## monoclinic ZrSe2Br2 [C2/m], -3.6% biaxial strain in the (001) plane
HSE06+D3 results
theoretical band-gap energy: 2.13 eV

## Al4SbN3 [Cm]
HISS results
theoretical band-gap energy: 0.00 eV

## SrLaSi2 [Cmcm]
DFT (LDA) results
theoretical band-gap energy: 0.00 eV

## trigonal ZnCd5S5Se [P3m1]
DFT-HSE06 results
theoretical band-gap energy: 2.17 eV

## rhombohedral HfFeF6 [R-3m]
LDA+U results
remark: doubtful: the run may have ended in a false, metastable or unconverged electronic or spin state
theoretical band-gap energy: 0.00 eV

## monoclinic CoAsO4 [C2/m]
r2SCAN+rVV10 results
theoretical band-gap energy: 1.92 eV

## MgSO4 [Pmn21]
r2SCANh results
theoretical band-gap energy: 7.65 eV

## NaCaCdSb [F-43m], on the lattice of NaCaCdBi
HSEsol results
theoretical band-gap energy: 0.26 eV